First-principles data

HfC in Fm-3m, Re dissolved, chemical potentials bounded by the elemental phases or spontaneous vacancy formation, competing compounds not considered
functional: PBEsol on r2SCAN geometries
remark: the same calculation in r2SCAN missed its lab check; this route is in doubt
Q (V_Hf mechanism, equilibrium, Hf-rich, from the most stable site): 12.44 eV
activation energy for Hf-vacancy-mediated diffusion at equilibrium under C-rich conditions, referenced to the most stable site: 11.23 eV